Calculated properties

GeSbTe3 (space group R-3) by vdW-DF-cx → computed Eg (freestanding monolayer) 0.74 eV